DFT results

At the HSE06 level, the SrAlNbO5 (0 0 1) surface [No. 15] (half a layer of SrAlO termination above O, from the bulk band edges) shows a CBM depth below vacuum of 2.48 eV.

At the r²SCAN+rVV10 level, the InAl3Sb4 (1 1 0) surface [No. 215] (Al2Sb2 termination above InAlSb2, from the bulk band edges) shows a CBM depth below vacuum of 3.85 eV.

At the HSE06 level, the double perovskite NiMnIn2O6 (0 1 0) surface (O termination above O and InO, from the bulk band edges) shows a CBM depth below vacuum of 4.31 eV.

According to HSE06, the C10H12CdN4O4 (0 1 -1) surface [No. 2] (H termination above H (out of CONH), C, H, CO (out of C3O), O (out of CONH), H, Cd and N, from the bulk band edges) has a CBM depth below vacuum of 1.37 eV.